crystal & space group & system & theory & remark & result \\
\hline
rhombohedral AgRhSe2 & R-3m & - & r2SCAN with spin–orbit coupling & The undoped crystal's own electrons and holes change the coefficient by 10 μV/K or more up to 10¹⁸ per cm³ at 300 K, up to 10²⁰ at 600 K and up to 10²⁰ at 900 K, and the second set's often at heavier doping and lower temperature too. Those values, of which some even have their sign reversed, hang on the gap, and on giving electrons and holes the same relaxation time. r2SCAN usually makes a gap too narrow. HSE06 gives these bands a gap of 0.70 eV & Seebeck coefficient along a at zero doping and T = 300 K -565 uV/K; Seebeck coefficient along a at zero doping and T = 600 K -317 uV/K; Seebeck coefficient along a at zero doping and T = 900 K -237 uV/K; intrinsic Seebeck coefficient along the c axis at room temperature -383 uV/K; intrinsic Seebeck coefficient along the c axis at 600 K -253 uV/K; intrinsic Seebeck coefficient along the c axis at 900 K -218 uV/K \\
orthorhombic cobalt diselenide & - & - & r²SCAN & - & one-dimensional rms displacement of Co atoms at 0 K 0.040 angstrom; one-dimensional rms displacement of Se atoms at 0 K 0.038 angstrom \\
cubic Mo4Co2C & Fd-3m & - & r²SCAN & - & phonon free energy at 50 K 46 meV atom⁻¹; phonon free energy at 100 K 44 meV atom⁻¹; phonon free energy at 200 K 31 meV atom⁻¹; phonon free energy at 298 K 8 meV atom⁻¹; phonon free energy at 600 K -102 meV atom⁻¹; phonon free energy at 1000 K -305 meV atom⁻¹ \\
tetragonal ZnRuSbO6 & P4_2nm & 600 K & r²SCAN & - & frequency below which phonons contribute 50% of κ_L in 100 nm grains 93 cm^-1; frequency below which phonons contribute 90% of κ_L in 100 nm grains 215 cm^-1 \\